Calculated properties

We ran r2SCAN on Zn at the bcc W Σ5 (210)[001] symmetric tilt GB (one solute atom per 0.90 nm²) (remark: this method missed its lab check) and found that its solute segregation energy to the lowest-energy site from a substitutional site in bulk W (negative if bound) is -1.27 eV.